Computed values

WRu5Al4 (space group P4/mmm), at 5 GPa by M06-SX → density of states within about 0.2 eV of the Fermi level 0.316 states/eV per atom
RhAgP$_{2}$O$_{8}$ (space group C2/m) by PBEsol+DMFT → largest lasting moment of a d shell in the paramagnet 0.038 μB, largest instantaneous moment of a d shell 1.088 μB
Hg$_{2}$Be$_{3}$Se$_{5}$ (space group R3m) by DFT (r2SCAN) → mean electron effective mass 0.09 m_e
In$_{2}$B$_{3}$N$_{4}$As (space group Imm2), +4.5% equibiaxial strain in (001) by r²SCAN+D3(BJ) → energy relative to the unstrained cell 45.13 meV/atom, mean in-plane stress, positive in tension 13.46 GPa
Sc$_{4}$CoCu$_{2}$Ga (space group R$\bar{3}$m) by r²SCAN+rVV10 → formation energy -0.39 eV/atom
RbAg$_{2}$TlSe$_{2}$ (space group P$\bar{3}$m1) by GAM → elastic constant C33 27.19 GPa, elastic constant C44 8.91 GPa, Poisson's ratio (Hill average) 0.284, longitudinal speed of sound in a polycrystal 2.597 km/s, transverse speed of sound in a polycrystal 1.425 km/s, elastic Debye temperature 149.4 K
YScCu2O4 (space group P-3m1), -1.2% biaxial strain in the (0001) plane by HSE06+BSE → binding energy of the lowest direct exciton 0.486 eV, energy of the lowest bright exciton 3.505 eV, refractive index at 589 nm with excitons 2.382
HfAl$_{2}$F$_{8}$ (space group C2/m), -1% equibiaxial strain in (010) by DD-PBE0 → theoretical smallest direct gap 5.839 eV
SeO2 (space group P42/mbc), +6.75% shear strain between [110] and [001] by r²SCAN+D3(BJ) → mean distance to the nearest neighbour 1.695 Å, shortest distance from Se to its first shell of neighbours 1.640 Å, longest distance from Se to its first shell of neighbours 1.814 Å
TiIrCuIn (space group F$\bar{4}$3m), lattice parameters set to ZrIrCuIn values by SCAN → density of states within about 0.2 eV of the Fermi level 0.832 states/eV per atom, mean Fermi velocity 3.035 10⁵ m/s
Li$_{6}$PO$_{5}$I (space group F$\bar{4}$3m), +2% equibiaxial strain in (001) by MS0 → mean electron effective mass 0.53 m_e
Pb$_{4}$SO$_{3}$ (space group P$\bar{4}$3m) by DFT (PBEsol) (remark: without LO-TO splitting) → highest zone-center phonon frequency 298 cm-1